First-principles data

* a-InGaZnO4 (low density, 4.75 g/cc), O atom (neighbours Zn at 1.83 Å (which has 3 O), Ga at 1.88 Å (4 O), In at 2.08 Å (4 O); 3.21 Å from the defect) at an O vacancy (charge +2; the missing O was bonded to 2 In and 1 Zn; nearest metals Zn at 2.4 Å, Zn at 2.8 Å, In at 2.9 Å, Ga at 3.9 Å and Zn at 4.0 Å): HSE06 on r2SCAN geometries (remark: such values missed their lab check; a learned potential made the glass; includes a lasting rearrangement of the glass) C_Q(¹⁷O) 5.01 MHz, η (EFG) 0.19